PBEsol ΔSCF on r2SCAN+rVV10 geometries predicts that a Hf atom (in HHfI2O; bonded to O and 2 I, and to 3 O of the surface) of the adsorbed product of the step O-HfI3* + H2O → O-HfI2(OH)* + HI (earlier: HfI4 binds at O-H and loses I as HI) on hydroxylated monoclinic HfO2(-111), with 2.3 terminal OH and 2.3 bridging OH per nm² (coverage 0.76 per nm²) (remark: its lab check passed, but had no case like this; the product may have lower forms; less sure for a transition metal in a compound) has a hafnium 4f7/2 core-electron binding energy shift (ΔCEBE) from the same level in the substrate of 0.51 eV.
LAK on r2SCAN geometries predicts that an O atom (bonded to 1 In and 3 Zn; 3.32 Å from the defect) at an O vacancy (charge +2; the missing O was bonded to 1 In and 3 Zn; nearest metals In at 2.1 Å, Zn at 2.3 Å, Zn at 2.7 Å, Zn at 3.1 Å and Zn at 3.2 Å) in amorphous In-Zn oxide (In:Zn = 1:3) (remark: such values missed their lab check; a learned potential made the glass) has a ¹⁷O quadrupole coupling constant (C_Q) of 2.30 MHz.
harmonic transition-state theory on optB88-vdW//rev-vdW-DF2 predicts that the dissociation of adsorbed SiH2CH3 into adsorbed SiHCH3 and H on the Co/Si-terminated CoSi(100) surface (remark: the same calculation in rev-vdW-DF2 missed its lab check on barriers) has a log10 k_fwd (s⁻¹) at 200 °C of 11.7, a log10 k_fwd (s⁻¹) at 300 °C of 11.9, a log10 k_fwd (s⁻¹) at 400 °C of 12.1 and a log10 of the backward rate constant in site⁻¹ s⁻¹ at 300 °C and unit coverages of 11.9.
HSE06 (relaxed in HSE06) predicts that interstitial H in amorphous In-Ga-Zn oxide (In:Ga:Zn = 4:2:3) (mean over sites) (remark: a learned potential made the glass; not checked against measurements; the RPA puts such levels lower in energy; some of its traps are shallow in r2SCAN, and may ionise in a larger cell) has a (+/-) CTL below the CBM of -0.74 eV and an energy of the conduction band minimum relative to the (+1/-1) transition level, after any downhill hop at each charge of -0.76 eV.
ωB97X-D3(BJ) gives the transition state of the gas-phase reaction Al(CH3CH(CH3)O)(CH3)2 + cyclo[OSiH2OSiH2OSiH2OSiH2] → Al(OSiH2OSiH2OSiH2OSiH2CH3)(CH3CH(CH3)O)(CH3) (singlet path; second reactant: a molecular model of a siloxane ring of four Si; surface modeled: silica) a modulus of the imaginary frequency ω‡ of 158 cm⁻¹, an Al–Si bond length (additional bond between the reactants) of 2.64 Å, a MBO(Al–Si) for the additional bond between reactants 1 and 2 of 0.19 and a Hirshfeld charge of the first reactant fragment of 0.16 e.
ωB97M-V//ωB97X-D3(BJ) gives cleavage of the MoI2–O bond in gas-phase MoOI2 (remark: not checked against measurements) a bond dissociation energy at 0 K of 6.44 eV.
harmonic transition-state theory on RPBE//rev-vdW-DF2 gives breakdown of Mo(CH2CHCH2)(CO) already adsorbed on molybdenum (321) into Mo(CH2CHCH2)* and CO* (remark: the saddle has no imaginary mode on a rigid slab) a log10 k_fwd (s⁻¹) at 200 °C of 5.0, a log10 k_fwd (s⁻¹) at 300 °C of 6.4, a log10 k_fwd (s⁻¹) at 400 °C of 7.3 and a log10 of the backward rate constant in site⁻¹ s⁻¹ at 300 °C and unit coverages of 8.8.
transition-state theory on HSE06-D3(BJ)//r2SCAN+rVV10 predicts that the reaction O-H* + WF6 → O-WF5* + HF at a full inhibitor layer of (dimethylamino)trimethylsilane (bound by SiMe3(NMe2) + H* → SiC3H9* + C2H7N; 2.8 per nm²), less one molecule per cell, on amorphous SiO2 with 4.1 OH per nm² (1.45 nm² cell, gas at 10 Pa) (remark: not checked against measurements; one patch of a glass that a learned potential made; the slab has a lower form; with estimated vibrations) has a log₁₀ of the net reaction rate per surface site (s⁻¹) at 250 °C, side reactions ignored of -7.0, a log₁₀ of the net reaction rate per surface site (s⁻¹) at 400 °C, side reactions ignored of -5.5 and a log₁₀ of the net reaction rate per surface site (s⁻¹) at 550 °C, side reactions ignored of -4.5.
HSE06 (relaxed in HSE06) gives O_i defect in amorphous In-Ga-Zn oxide, cation ratio In:Ga:Zn = 2:3:1 (at a site where it rests at charge 0 as a peroxide ion, with O bonded to In at 2.16 Å, In at 2.26 Å, and O bonded to In at 2.16 Å, In at 2.24 Å) (remark: a learned potential made the glass; not checked against measurements, and a related check on crystals missed; the RPA puts such levels lower in energy; one site in one model; the glass itself moved as HSE06 relaxed it) a (0/2-) CTL below the CBM of 1.44 eV.
r2SCAN meta-GGA gives vacancy-mediated migration of Nb in Al3Sc (Pm-3m) (on Al's site, paired with a vacancy of Al) a niobium Bader net charge in the minimum-energy state of -0.40 e, a magnetic moment of Nb in the lowest-energy state of 0.0 μ_B, a relaxation volume in the lowest-energy state of 6.6 Å3, a nearest niobium-aluminum separation in the lowest-energy state of 2.82 Å and a nearest niobium-scandium separation in the lowest-energy state of 2.92 Å.
harmonic transition-state theory on RPBE//rev-vdW-DF2 predicts that AlHCl(ads) → AlH(ads) + Cl(ads) on the Ir(111) surface (remark: the barrier may be far too high, as the path may not begin at the reactant's lowest pose) has a log10 of the backward rate constant in site⁻¹ s⁻¹ at 300 °C and unit coverages of 11.3.
r2SCAN+rVV10 predicts that an N atom (bonded to 2 C and Hf, and to Zn of the surface) of intact adsorbed Hf(NMe2)4 on bare a-InGaZnO4 (coverage 0.86 per nm²) (remark: one small patch, and a learned potential made the glass; partly dissociated, with a bond stretched by over 18%) has a smallest bonded N–C distance of 1.47 Å, a largest bonded N–C distance of 1.49 Å, a bond length d(N-Hf) of 2.27 Å, an interatomic distance of the N-Zn bond (adsorbate to substrate) of 2.05 Å and a height z (z = 0 at the top heavy atom of the adsorbate-free surface) of 0.5 Å.
RPBE predicts that GB diffusion of Co in bcc Nb (along the Σ5(210)[001] STGB) (remark: the same calculation in r2SCAN missed its lab check) has an activation energy for migration of the Co–vacancy pair on Nb sites along [001] of 1.70 eV, an activation energy for migration of the Co–vacancy pair on Nb sites along [1-20] of 2.08 eV and a Co interstitial(cy) migration barrier along [001] of 1.16 eV.
ωB97M-V/SMD//B3LYP-D4 predicts that the intermediate in the aqueous cleavage of the Si-O bond of Si(OH)3-OPO(OH)2 (a cluster model of phosphosilicate glass) by F⁻ (3 further explicit waters, etchant at 1 mol/L, associative path; at this point: adduct) has a Si-O WBO (bond to leaving group) of 0.48, an intrinsic atomic orbital (IAO) charge on the Si center of 1.91 e, a leaving O atom charge (IAO) of -1.00 e and a Wiberg bond order (WBO) of the new silicon–fluorine bond of 0.49.
HSE06 ΔSCF on r2SCAN geometries predicts that Zn on Hf's site in HfSiO4 (I41/amd) (charge -2, atom: O with 1 Si at 1.61 Å, 1 Zn at 2.11 Å and 1 Hf at 2.17 Å, 2.1 Å from the defect) (remark: such values missed their lab check) has an O 1s XPS chemical shift relative to the defect-free host of -1.22 eV.
DFT (PBEsol) gives vacancy-compensated Ba-doped ZrO2 in the antipolar Pbca structure, 3.12% Ba on cation sites, 1.56% V_O on O sites (clamped to the polar phase's (111) plane at -2% biaxial strain, in its own lowest orientation, one quasi-random Zr31BaO63 cell) (remark: not checked against measurements) a shortest cell edge in the pseudocubic setting of 5.000 Å, an intermediate pseudo-cubic cell parameter of 5.073 Å and a longest pseudocubic lattice constant of 5.230 Å.
r2SCAN+rVV10 + harmonic transition-state theory on rescaled r2SCAN geometries and vibrations predicts that interstitial O diffusion in Mo3Si (Pm-3n) (under 1 bar each of H2O and H2, as if the solution stayed dilute and no compound formed) (remark: not checked against measurements) has a log10 P (permeability in atoms/m/s, T = 100 °C) of -29.4, a log10 P (permeability in atoms/m/s, T = 400 °C) of -7.2 and a log10 P (permeability in atoms/m/s, T = 800 °C) of 3.3.
transition-state theory on r2SCAN+rVV10 gives the reaction O-H* + AlMe3 → O-AlMe2* + CH4 (AlMe3 = trimethylaluminium) at a full inhibitor layer of bis(dimethylamino)dimethylsilane (bound by SiMe2(NMe2)2 + H* → SiC4H12N* + C2H7N; 1.8 per nm²) on a-Al2O3 slab with 7.2 surface OH per nm² (1.11 nm² cell, gas at 10 Pa) (remark: not checked against measurements; one patch of a glass that a learned potential made; the slab has a lower form; with estimated vibrations) a log₁₀ of the net reaction rate per surface site (s⁻¹) at 150 °C, side reactions ignored of 0.2, a log₁₀ of the net reaction rate per surface site (s⁻¹) at 250 °C, side reactions ignored of 2.5 and a log₁₀ of the net reaction rate per surface site (s⁻¹) at 350 °C, side reactions ignored of 2.4.
PBEsol (partly with r2SCAN force constants) + T-matrix and Boltzmann transport gives a Fe-on-In substitution (FeIn) in bixbyite In2O3 (S6-symmetric In site, neutral, 5 unpaired electrons, 1e20 defects/cm³) (remark: the same calculation in r2SCAN missed its lab check; leaves out scattering by the defect's spin or reorientation) a κ_ph at 300 K for a 20 nm phonon-boundary scattering length of 3.54 W/(m K), a κ_ph at 300 K for a 100 nm phonon-boundary scattering length of 5.93 W/(m K) and a κ_ph at 300 K for a 1000 nm phonon-boundary scattering length of 9.95 W/(m K).
HSE06 hybrid DFT gives a B vacancy complexed with a N vacancy (VB–VN) in hexagonal BN (at the measured lattice, charge -1, spin 1/2, about C2v symmetry, nucleus: B with 3 N at 1.44 to 1.47 Å, 2.87 Å from the atom with the most spin, mean of 2 alike) a C_Q(¹¹B) of 3.63 MHz, an asymmetry parameter η of 0.12, a spin density integrated over the atom's Voronoi cell of -0.002 electrons and an integrated p spin density inside the atomic PAW sphere of -0.001 electrons.
rev-vdW-DF2 gives a three-layer WSe2/MoSe2/WSe2 van der Waals heterostructure with the bottom-to-top stacking sequence AbA BaB AbA (sites lettered from the bottom, anions in capitals, strained to a common lattice) (remark: not checked against measurements) an interlayer distance between the facing atomic planes of layers 1 and 2 from the bottom of 3.169 Å and an interlayer distance between the facing atomic planes of layers 2 and 3 from the bottom of 3.169 Å.
DD-RSH-CAM gives Zn on B's site in Al7BN8 (Cm) (an ordered alloy) (remark: a lower state may be missing; a further charge may be stable; this method missed its lab check) an upper limit of the stable charge-state range of 1 e.
transition-state theory with Eckart tunneling on ωB97M-V//ωB97X-D3(BJ) predicts that the gas-phase protolysis Ga(C2H5)3 + HI → Ga(C2H5)2I + C2H6 (remark: this method missed its lab check on rates) has a log₁₀ of the second-order rate constant (cm³ molecule⁻¹ s⁻¹) in the infinite-pressure limit at 100 °C of -15.5, a log₁₀ of the second-order rate constant (cm³ molecule⁻¹ s⁻¹) in the infinite-pressure limit at 200 °C of -15.1, a log₁₀ of the second-order rate constant (cm³ molecule⁻¹ s⁻¹) in the infinite-pressure limit at 300 °C of -14.8 and a log₁₀ of the second-order rate constant (cm³ molecule⁻¹ s⁻¹) in the infinite-pressure limit at 400 °C of -14.6.
DD-PBE0 predicts that a single Cl-for-O substitution in an amorphous oxide with cation composition In:Ga:Zn = 1:1:2 (at an O site originally bonded to Zn at 1.97 Å, Zn at 2.07 Å, In at 2.13 Å, In at 2.29 Å) (remark: a learned potential made the glass; not checked against measurements; one site in one model; includes a lasting rearrangement of the glass) has a (+/-) CTL below the CBM of -0.87 eV.